Computed values

formula; symmetry; system; method; remark; result
orthorhombic ordered Hf0.5Ti1.5Ge; Fmm2; -; PET-OMAD-S (machine-learned potential); -; "G_VRH 56.62 GPa; E_VRH 147.5 GPa; c11 156.5 GPa; c12 123.0 GPa; c13 76.74 GPa; c33 258.9 GPa"
tetragonal intermetallic YHf2Rh3; P4/mmm; neutral V_Y, 24-atom cell; optB88-vdW; -; D(E) averaged from about 0.4 eV below to about 0.4 eV above EF 0.641 states/eV per atom
cubic CsBH4 (001); F-43m; 14.4 Å film; rev-vdW-DF2; -; surface energy 0.1 J/m²
orthorhombic intermetallic Ta4Pd (010); Fmmm; 9.0 Å film; r²SCAN+rVV10; -; D(E) averaged from about 0.2 eV below to about 0.2 eV above EF 0.955 states/eV per atom
tetragonal ordered FeIrMnAl0.5Ga0.5; P-4m2; -; r2SCAN meta-GGA; -; magnetic moment per atom 1.7 Bohr magnetons per atom
TiRu3P2; Pmc21; neutral Ru-on-P antisite (next to 8 Ru and 1 Ti), 24-atom cell; r2SCAN meta-GGA; -; D(E) averaged from about 0.4 eV below to about 0.4 eV above EF 0.494 states/eV per atom
intermetallic VCr4Al; -; thin (101)-oriented layer, about 8 Å thick, with W for the outermost Cr; PBEsol+DMFT; -; "largest persistent d-electron local moment in the paramagnet 0.301 μB; maximum instantaneous local moment of a d shell 2.011 μB; quasi-particle mass in units of the bare band mass 1.183"
La2AlSi; Pmc21; -; DFT (PBEsol); -; wavenumber of the lowest-lying optical phonon at the Brillouin zone centre (negative if imaginary) 63.39 cm-1
tetragonal intermetallic Ag8Al; I4/mmm; -; HSE06 hybrid DFT; -; cell volume per atom 17 Å^3/atom
orthorhombic intermetallic PdZn5 (010); Amm2; 5.6 Å film; r2SCAN meta-GGA; -; "average nearest-neighbour interatomic distance 2.514 Å; extent of the slab's atomic coordinates along the surface normal 6.202 Å; minimum interatomic distance 2.491 Å"
monoclinic La2NiTiO6 (lanthanum nickel titanium oxide); P21/c; -; MACE-MPA-0+D3(BJ) (machine-learned potential); -; cell volume per atom 12 Å^3/atom
Cs2GeBr6; Fm-3m; -; HSE06 hybrid DFT; -; calculated direct band gap 2.166 eV
trigonal CoTcCl6 (cobalt technetium chloride); P-31m; -; r²SCAN+rVV10; -; "lattice constant a 6.101 Å; lattice parameter c 5.859 Å"
wurtzite CdO (11-20); -; 7.2 Å film; r2SCAN meta-GGA; -; E_vac − E_VBM 6.1 eV
tetragonal Ga2GeS; I-42d; -; SOGGA11-X; -; calculated VBM–CBM gap 2.9 eV
orthorhombic Ti15In6Bi2As (titanium indium bismuth arsenide); Fmmm; -; HSE06 hybrid DFT; -; calculated VBM–CBM gap 0.0 eV
monoclinic Bi2SSeTe; C2/m; -; rev-vdW-DF2; -; cell volume per atom 30 Å^3/atom
La6CN2; P-1; (110) surface, 12.4 Å film; HSE06 hybrid DFT; -; calculated VBM–CBM gap 0.0 eV
trigonal Nb3TiC2As2 (11-20); P3m1; 4.9 Å film; DFT (PBEsol); -; D(E) averaged from about 0.2 eV below to about 0.2 eV above EF 0.558 states/eV per atom
Ta2S3 (tantalum sulfide); -; thin (110)-oriented layer, about 11 Å thick; v2-sregTM; -; work function φ 3.5 eV
Fe3Al2; Fdd2; (010) surface, 9.2 Å film; r2SCAN meta-GGA; -; "D(E) averaged from about 0.2 eV below to about 0.2 eV above EF 0.575 states/eV per atom; spin polarization P close to the Fermi level -40.21 %; largest local magnetic moment (spin contribution) 2.695 μB"
orthorhombic intermetallic CaPd6In6; Immm; Au_Pd (site 2 of 2), 16.7% Au; r2SCAN meta-GGA; -; D(E) averaged from about 0.4 eV below to about 0.4 eV above EF 0.466 states/eV per atom
RuB; P63/mmc; (10-10) surface, 12.3 Å film; SG4; -; work function φ 5.1 eV
Sc3Zr2N4; R-3m; (10-11) surface, 8.3 Å film; HISS; doubtful: it includes the strain energy of another functional's geometry; surface energy 2.8 J/m²
tetragonal PdCu2GeSe4; I-42m; As_Se, 1 in 16; r2SCAN meta-GGA; -; "lattice constant a 5.695 Å; lattice parameter c 10.67 Å; doped-site bond distance d_avg, averaged over the 4 nearest neighbours 2.391 Å; atomic volume change ΔΩ/Ω0 -0.387 %"
intermetallic Ag5Al; -; thin (11-20)-oriented layer, about 9 Å thick ({110} on the underlying cubic axes), with Cd for the outermost Ag; HISS; -; D(E) averaged from about 0.2 eV below to about 0.2 eV above EF 0.278 states/eV per atom
rhombohedral KLuO2 (potassium lutetium oxide); R-3m; -; r2SCAN meta-GGA; -; "calculated widest gap in the density of states around EF 4.237 eV; calculated highest occupied to lowest unoccupied eigenvalue gap 4.237 eV"
monoclinic intermetallic HfTa5W6; C2/m; -; optB88-vdW; -; D(E) averaged from about 0.4 eV below to about 0.4 eV above EF 0.886 states/eV per atom
cubic Nb3Sb2Te5; I-43m; Pb_Sb, 1 in 8; r²SCAN+rVV10; -; "net magnetic moment of the simulation cell (spin only) 1 μB; largest local magnetic moment (spin contribution) 0.186 μB"
orthorhombic SnPb4Se2Te3; Imm2; -; DFT (PBEsol); -; cell volume per atom 31 Å^3/atom
hexagonal intermetallic TiNbAl; P63/mmc; -; MACE-MPA-0 (machine-learned potential); -; wavenumber of the lowest-lying optical phonon at the Brillouin zone centre (negative if imaginary) 88.66 cm-1
orthorhombic RbAuS2 (rubidium gold sulfide); Cmcm; -; PET-OMAD-S (machine-learned potential); -; cell volume per atom 33 Å^3/atom